DFT results

4H-SiC, substitutional technetium on the silicon site, 4H, charge state +1, spin 1, k site of Si, near-C3v point group by PBEsol on HSE06 geometries => total spin population on the C atoms 0.34 electrons, total spin population on the Si atoms 0.31 electrons, total spin population on the Tc atoms 1.35 electrons
cubic diamond (C), magnesium–vacancy pair (Mg_C–V_C), Q = -2, S = 1, symmetry ≈ D3d by DFT-HSE06 => total spin population on the C atoms 1.95 electrons, total spin population on the Mg atoms 0.05 electrons